DFT results

Task: estimate the r2SCAN meta-GGA result for HfGeSiO6 [P2, No. 3] (remark: doubtful).
Answer: hole mass (harmonic mean over directions) 2.586 m_e

Task: estimate the DFT-LDA result for Al6CuNi [P-6m2, No. 187].
Answer: volume 14.4 Å³/atom